Computed values

We ran rev-vdW-DF2 on CH3NHCH2(ads) → CH3NHCH(ads) + H(ads) on the Ru(0001) surface and found that its r(C···H) of the scissile bond in the transition structure is 1.59 Å, its TS imaginary mode frequency with a frozen slab (absolute value) is 826 cm⁻¹, its q_Bader(ads) at the TS is -0.26 e and its ΔZPE‡ (forward) is -0.12 eV.